H2O adsorbed on the Al-terminated Al3Ti(110) surface | RPBE//rev-vdW-DF2 (remark: the same calculation in rev-vdW-DF2 missed its lab check) | adsorption energy (negative if bound): -0.22 eV